Computed values

compound, symmetry, system, functional, result
orthorhombic barium gold sulfide Ba2AuS3, No. 71, -, r2SCAN+rVV10, gold electric field gradient (Vzz) 31.3 ×10²¹ V/m²; Au quadrupolar asymmetry parameter ηQ 0.59
orthorhombic yttrium gold germanide Y4AuGe8, No. 25, recoil-free γ-ray resonance absorption by gold-197, r2SCAN, nuclear quadrupole splitting of Au -0.45 mm/s; gold electric field gradient (Vzz) -3.91 ×10²¹ V/m²; Au quadrupolar asymmetry parameter ηQ 0.68
La2RhPt4Ga3, P-4m2, -, r2SCAN, La quadrupolar asymmetry parameter ηQ 0.25
YInSe3, R3m, -, r2SCAN+rVV10, rms vibrational amplitude of yttrium along a single axis at T = 298 K 0.101 angstrom; rms vibrational amplitude of indium along a single axis at T = 298 K 0.114 angstrom; rms vibrational amplitude of selenium along a single axis at T = 298 K 0.107 angstrom
orthorhombic IrPd5 intermetallic, No. 65, -, r2SCAN with spin–orbit coupling, orbital magnetic moment of iridium with spins along the b axis 0.183 Bohr magnetons; mL(Ir) with spins along the c direction 0.158 Bohr magnetons
monoclinic CaP2N4, No. 9, -, r2SCAN, rms vibrational amplitude of calcium along a single axis at T = 0 K 0.051 angstrom; rms vibrational amplitude of phosphorus along a single axis at T = 0 K 0.037 angstrom; rms vibrational amplitude of nitrogen along a single axis at T = 0 K 0.052 angstrom
orthorhombic Ca2NiIrSn4 intermetallic, No. 38, -, r2SCAN, magnitude of the Ir quadrupole coupling constant 211 MHz; highest Ir NQR frequency 113 MHz
tetragonal yttrium palladium platinum boride Y2Pd4Pt2B, No. 139, -, r2SCAN, platinum electric field gradient (Vzz) -15.8 ×10²¹ V/m²; Pt quadrupolar asymmetry parameter ηQ 0.00